Calculated properties

Formula	Space group	System	Method	Heat of formation [eV per atom]	experiment
Mg<sub>8</sub>Cd<sub>4</sub>Zn<sub>3</sub>BeS<sub>16</sub>	I-4m2, #119	-	r2SCANh	-1.30	-
Sr<sub>2</sub>CaAlO<sub>4</sub>F	Fmmm, #69	-	r²SCAN	-3.39	-
Mg<sub>3</sub>P<sub>2</sub>	Ia-3, #206	spin-paired calculation	r2SCAN+rVV10	-0.81	Mg3P2 (Ia-3): formation enthalpy = -464.6 kJ/mol (298 K, relative to white phosphorus)
LuBiO4	P4/nbm	-	HSE	-1.97	-
CdGe<sub>2</sub>O<sub>5</sub>	Cmcm, #63	-	HSE	-1.47	-
ZnGaSnSb<sub>3</sub>	Cm, #8	-	r2SCAN+rVV10	-0.12	-
MoCrB<sub>2</sub>	I4<sub>1</sub>md, #109	-	r²SCAN	-0.45	-
ruarsite (RuAsS)	P21/c	-	r2SCAN+rVV10	-0.63	-
CeIrGe	Pnma, #62	-	r²SCAN	-0.93	-
Li<sub>3</sub>Sc<sub>5</sub>S<sub>8</sub>	R-3m, #166	-	r2SCAN+rVV10	-2.09	-
Mg2SnGeP4	I-4	-	HSE	-0.38	-
ScZnGa2	P4/mmm	-	r²SCAN	-0.50	-
ordered NiSn<sub>0.25</sub>Ge<sub>0.75</sub>	P2<sub>1</sub>/m, #11	-	r²SCAN	-0.21	-
NiSb<sub>3</sub>	Im-3, #204	-	r²SCAN	-0.13	-
wurtzite GaP	-	-	r²SCAN	-0.51	GaP (sphalerite, F-43m): formation enthalpy = -24.8 kcal/mol (298 K, from cell with red phosphorus, emf)
PtSb7Te16F48	P1	-	r2SCAN+rVV10	-1.92	-
chalcopyrite CuAlSe<sub>2</sub>	-	-	HSE	-0.81	-
τ-MnAl	P4/mmm, #123	-	r²SCAN	-0.32	MnAl (phase not stated): formation enthalpy = -43.4 kJ/mol
TaWB	Cmcm, #63	-	r²SCAN	-0.59	-
Zr<sub>6</sub>FeTe<sub>2</sub>	P-62m, #189	-	r²SCAN	-0.55	-
rock salt YAs	Fm-3m, #225	-	r2SCAN+rVV10	-1.83	formation enthalpy = -77.4 kcal/mol (NaCl structure)
KCuO	I4/mmm, #139	-	r2SCAN+U	-1.15	-
Pa<sub>15</sub>SbN<sub>16</sub>	Im-3m, #229	-	GGA-PBEsol	-1.58	-
ordered Mg<sub>0.25</sub>Hg<sub>0.25</sub>Zn<sub>0.5</sub>Se	I-42m, #121	-	HSE	-0.86	-